Simulation summary

Ag2HgGeS3Te (No. 8), biaxial ε∥ = +1.5%, (001) plane by SevenNet-0 (machine-learned potential) → lowest q = 0 optical phonon frequency ν_opt (minus sign if imaginary) 22.34 cm-1
ScGaAl2N4 (No. 111), biaxial ε∥ = +1%, (001) plane by r2SCAN → strain along the (001) plane normal -1.226 %
Sr2Pt3Ge (No. 166) by r2SCAN → compression modulus 112 GPa
Cr2MoFe (No. 166) by PBEsol → atomic volume 12 Å3/atom